{"formula": "MgTe₃", "sg": "P4̄2₁m", "xc": "PET-OMat-S (machine-learned potential)", "wavenumber of the lowest-lying optical phonon at the Brillouin zone centre (negative if imaginary) [1/cm]": 31.51}
{"formula": "ZrTiO4", "sg": "Cmmm", "xc": "DFT-PBE", "wavenumber of the lowest-lying optical phonon at the Brillouin zone centre (negative if imaginary) [1/cm]": -210.5, "ε∞ (isotropic average)": 6.444, "n_avg (long-wavelength limit, mean over directions)": 2.538, "measured": "ZrTiO4 (Pbcn): refractive index 2.2 (film, at 500 nm)"}